| compound | case | functional | remark | result |
|---|---|---|---|---|
| clean Cu(111) surface | reaction [C6H6N]* + SiH(NMe2)3 → NMe2* + [C6H6N]SiH(NMe2)2 (SiH(NMe2)3 = tris(dimethylamino)silane) at a full inhibitor layer of aniline (bound by aniline → C6H6N* + ½ H2; 5.4 per nm²), in-plane cell area 1.48 nm², pressure of the gas 10 Pa | transition-state theory on optB88-vdW//r²SCAN+rVV10 | not checked against measurements; a surface atom is drawn up, over an unknown barrier; with estimated vibrations | E_a,des of the gaseous product at 250 °C (Arrhenius) 0.95 eV; decadic logarithm of the rate constant for release of the gaseous product from the surface in s⁻¹ at 250 °C 9.2 |
| bare Ru(0001) | H2O adsorbed on a full inhibitor layer of 2,2,6,6-tetramethyl-3,5-heptanedione (enol) (bound by Hthd → C11H19O2* + ½ H2; 1.9 per nm²), 1.57 nm² cell, gas at 10 Pa | transition-state theory on rev-vdW-DF2//r²SCAN+rVV10 | r2SCAN+rVV10 missed its lab check on layers' densities and losses; the reference surface relaxed to a lower form | log10 θ_eq of the intact molecule at 250 °C, neglecting reactions -1.7 |
| amorphous Al2O3 with 7.2 F per nm² | reaction Ru(PhEt)(Et-chd) → Ru(PhEt)* + Et-chd (Ru(PhEt)(Et-chd) = (1-ethyl-1,4-cyclohexadiene)(ethylbenzene)ruthenium), 1.11 nm² cell | r²SCAN+rVV10 | crowded by its periodic images; one patch of a glass that a learned potential made; the saddle may be that of another motion; the slab has a lower form | d_TS(Ru–O) of the bond formed in the reaction 2.91 angstrom; Ru-C interatomic distance at the TS geometry (min. of 4 bonds broken in the reaction) 3.62 angstrom; longest of the 4 scissile Ru–C bond lengths in the TS geometry 5.00 angstrom; lower limit of the transition-state imaginary frequency 64 1/cm; zero-point correction to the TS energy referenced to the separated reactants 0.01 eV |
| amorphous Si2N2O with 1.7 NH2, 3.4 OH and 3.4 NH per nm² | reaction O-[C3H9Si]* + Ru(EtCp)2 → O-Ru(EtCp)* + [C3H9Si]EtCp (Ru(EtCp)2 = bis(ethylcyclopentadienyl)ruthenium) at a full inhibitor layer of (dimethylamino)trimethylsilane (bound by SiMe3(NMe2) + H* → SiC3H9* + C2H7N; 2.5 per nm²), 1.18 nm² cell | rev-vdW-DF2//r²SCAN+rVV10 | not checked against measurements; from a constrained structure, not a true saddle; its edge-sharing tetrahedra may be unusually reactive; one patch of a glass that a learned potential made; the slab has a lower form | energy of the transition state with respect to the separated reactants 4.89 eV; E_a from the adsorbed state 5.48 eV |